Calculated properties

| crystal | case | functional | remark | result |
|---|---|---|---|---|
| sublimation 1/2 Ga2(C12H26N2O2)2(Me)2(s) → GaC13H29N2O2(g) (C12H26N2O2 has SMILES CN(C)CCN(CC(C)(C)[O-])CC(C)(C)[O-]) | hypothetical P21/c molecular crystal with 2 formula units in the primitive cell, packing taken from the Al analog | r2SCAN-D4//rev-vdW-DF2 | the same calculation in rev-vdW-DF2 missed its lab check on differences between like compounds | energy of sublimation in the static-lattice approximation 145.9 kJ/mol; ΔH_sub(298 K) estimated as ΔE_static − 2RT 141.0 kJ/mol |
| solid Hf(iPr-amd)2Cl2 | hypothetical P21/c molecular crystal with 8 formula units in the primitive cell, packing taken from the Zr analog | r2SCAN-D4//rev-vdW-DF2 | the same calculation in rev-vdW-DF2 missed its lab check on differences between like compounds | energy of sublimation in the static-lattice approximation 120.1 kJ/mol; ΔH_sub(298 K) estimated as ΔE_static − 2RT 115.2 kJ/mol; D4 term of the sublimation energy excluding zero-point and thermal effects 77.7 kJ/mol |
| solid Os(C12H13)(C5Me5) (C12H13 has SMILES CC1(C)C=CC=C2C=CC=C[C-]21) | hypothetical P21/c molecular crystal with 4 formula units in the primitive cell, packing taken from the Ru analog | r2SCAN+rVV10//rev-vdW-DF2 | the same calculation in rev-vdW-DF2 missed its lab check on differences between like compounds | energy of sublimation in the static-lattice approximation 121.2 kJ/mol; ΔH_sub(298 K) estimated as ΔE_static − 2RT 116.2 kJ/mol |
| sublimation 1/4 Tl4(OtBu)4(s) → TlC4H9O(g) | crystal of discrete molecules packed in P4̄3n, 8 f.u. in the primitive cell | r2SCAN+rVV10//rev-vdW-DF2 | the same calculation in rev-vdW-DF2 missed its lab check on differences between like compounds | energy of sublimation in the static-lattice approximation 152.2 kJ/mol; ΔH_sub(298 K) estimated as ΔE_static − 2RT 147.2 kJ/mol |